Computed values

crystal, symmetry, case, method, remark, result
GaInO4Zn, #10, "nearest-neighbor Zn_Ga–v_Ga pair, cation-ordered structure, total magnetic moment 2 μB for q = 0 and 1 μB for q = -1", HISS, this method missed its lab check, transition level above valence band (0/-1) 2.06 eV; transition level below conduction band (0/-1) 1.98 eV
B-Nb2O5, -, La_Nb center, DD-RSH-CAM, less sure for a partly filled d or f shell; a charge may not be stable, transition level above valence band (+2/+1) 1.90 eV; transition level below conduction band (+2/+1) 2.91 eV; transition level above valence band (+1/0) 2.09 eV; transition level below conduction band (+1/0) 2.73 eV
monoclinic HfO2, -, "nearest-neighbor Ta_Hf–Y_Hf pair, ground-state structure at each charge state q", DD-r2SCAN, not checked against measurements, transition level above valence band (+1/0) 0.78 eV; pressure coefficient of the transition level's height above the valence band (+1/0) 2 meV/GPa; pressure coefficient of the transition level's depth below the conduction band (+1/0) 6 meV/GPa
ordered Mg0.25Zn0.75Se, #215, "As_i center, ordered phase of the alloy", G0W0 from r2SCAN + r2SCAN relaxation energies, a lower state may be missing; the guest may have taken a host atom's site; an unsure finite-size correction; the host's gap may be too narrow; not converged with the cell's size; not checked against measurements, transition level above valence band (+3/+1) 0.58 eV
orthorhombic C1 N4 Si2, #41, Er incorporated on the C sublattice, HSE06 hybrid DFT, the host's gap may be too narrow; not checked against measurements; 4f levels left out, transition level above valence band (+3/+2) 1.17 eV; transition level below conduction band (+3/+2) 4.61 eV
S-site Al in free-standing 1T-HfS2 single layer, -, -, HSE06 hybrid DFT, such values missed their lab check, transition level above valence band (+2/+1) 1.46 eV; transition level below conduction band (+2/+1) 0.72 eV; transition level relative to the vacuum level (+2/+1) -5.59 eV
diamond cubic Si, Fd-3m, "Au on Si's site next to S on Si's site, net spin 1 μB at charge 0 and 0 μB at charge -1", HSE06 hybrid DFT, -, transition level above valence band (0/-1) 0.98 eV; transition level below conduction band (0/-1) 0.16 eV
ordered Hf0.5Zr0.5O2, #7, "nearest-neighbor C_O–H_i pair, O site, 1 Hf + 2 Zr neighbours at a mean 2.11 Å, net moment 0 μB at charge +1 and 1 μB at charge 0", HSE06 hybrid DFT, one charge is never the lowest (negative U), transition level above valence band (+1/0) 3.30 eV; transition level below conduction band (+1/0) 2.32 eV
cubic Dy2O3, -, Pt_i center, G0W0 from r2SCAN + r2SCAN relaxation energies, "a lower state may be missing; spin-orbit coupling matters here, and is left out; less sure for a partly filled d or f shell; the host's gap may be too narrow; not converged with the cell's size; not checked against measurements", transition level above valence band (+2/0) 2.40 eV; transition level above valence band (0/-2) 4.00 eV
C, Fd-3m, "W on C's site, net spin 1 μB at charge +1 and 2 μB at charge 0", r2SCAN meta-GGA, this method missed its lab check, transition level above valence band (+1/0) 0.74 eV; transition level below conduction band (+1/0) 3.62 eV
MgO, Fm-3m, "Co on Mg's site, net spin 0 μB at charge +1 and 1 μB at charge 0, in a metastable form at charge 0", HSE06 hybrid DFT, the spin is unsure; a lower electronic state was found, transition level above valence band (+1/0) 2.49 eV; transition level below conduction band (+1/0) 4.05 eV
rhombohedral LaAlO3, R-3c, "Fe on Al's site, in its lowest form at each charge", HSE06 hybrid DFT, not checked against measurements, transition level above valence band (0/-1) 3.70 eV
low quartz (O2Si), -, "nearest-neighbor S_O–Zr_Si pair, ground-state structure at each charge state q", DD-r2SCAN, not checked against measurements, transition level above valence band (+1/0) 4.03 eV; pressure coefficient of the transition level's height above the valence band (+1/0) 93 meV/GPa; pressure coefficient of the transition level's depth below the conduction band (+1/0) 36 meV/GPa
ordered In0.5Al0.5P, #115, Rh_In center, G0W0 from r2SCAN + r2SCAN relaxation energies, less sure for a partly filled d or f shell; a doubtful quasiparticle; not converged with the cell's size; not checked against measurements, transition level above valence band (+1/0) 0.81 eV
Mg3CdTe4, P-43m, "Au on Mg's site, an ordered alloy", DD-RSH-CAM, "spin-orbit coupling matters here, and is left out; less sure for a partly filled d or f shell; a charge may not be stable; this method missed its lab check", transition level above valence band (+3/+1) 0.21 eV; transition level below conduction band (+3/+1) 3.14 eV
GaN, -, "nearest-neighbor S_N–v_N pair, ground-state structure at each charge state q", r2SCAN meta-GGA, the pair may not be bound; not checked against measurements, transition level above valence band (+2/+1) 1.77 eV; pressure coefficient of the transition level's height above the valence band (+2/+1) -10 meV/GPa; pressure coefficient of the transition level's depth below the conduction band (+2/+1) 46 meV/GPa
interstitial Ti in amorphous Si3N4, -, "cell average, taking the minimum-energy configuration from each cell", PBEsol on r2SCAN geometries, not checked against measurements; a learned potential made the glass; the guest binds to a flaw of the glass in some cells; charge or spin leaves the guest in some cells; this method may prefer other sites, transition level above valence band (+3/+2) 0.69 eV; transition level above valence band (+2/+1) 1.17 eV
substrate-free 1L 2H-MoTe2 with one Ga adatom, -, -, r2SCAN+rVV10+SOC, such values missed their lab check, transition level above valence band (+1/0) 0.70 eV; transition level below conduction band (+1/0) 0.34 eV; transition level relative to the vacuum level (+1/0) -4.24 eV; transition level above valence band (0/-1) 1.24 eV; transition level below conduction band (0/-1) -0.20 eV; transition level relative to the vacuum level (0/-1) -3.71 eV
rhombohedral Bi2Se3, -, Ge_Bi center, r2SCAN+rVV10 with HSE06 band edges, "spin-orbit coupling matters here, and is left out; this method missed its lab check", transition level above valence band (+1/-1) 0.24 eV; transition level below conduction band (+1/-1) 0.57 eV
sapphire (Al2O3), -, "Mn_Al center, total magnetic moment 4 μB for q = 0 and 5 μB for q = -1", r2SCAN meta-GGA, this method missed its lab check, transition level above valence band (0/-1) 3.42 eV; transition level below conduction band (0/-1) 3.73 eV
an adatom of Si on free-standing monolayer phosphorene, -, -, r2SCAN+rVV10+SOC, such values missed their lab check, transition level above valence band (+1/0) -0.10 eV; transition level below conduction band (+1/0) 1.13 eV; transition level relative to the vacuum level (+1/0) -5.29 eV
sellaite (F2Mg), -, W_i center, r2SCAN with HSE06 band edges, "a lower state may be missing; spin-orbit coupling matters here, and is left out; less sure for a partly filled d or f shell; the host's gap may be too narrow", transition level above valence band (+1/0) 7.42 eV; transition level below conduction band (+1/0) 2.05 eV; transition level above valence band (0/-1) 8.37 eV; transition level below conduction band (0/-1) 1.10 eV
BN, #216, Si_i center, DD-RSH-CAM, a lower state may be missing; the guest may have taken a host atom's site; not converged with the cell's size; this method missed its lab check, transition level above valence band (0/-1) 5.81 eV; transition level below conduction band (0/-1) 0.73 eV
interstitial Ni in amorphous MgAl2O4, -, "cell average, taking the minimum-energy configuration from each cell", DD-PBE0 on r2SCAN geometries, not checked against measurements; a learned potential made the glass; an electronic state is unsure, transition level above valence band (+1/0) 5.62 eV; transition level above valence band (0/-1) 5.67 eV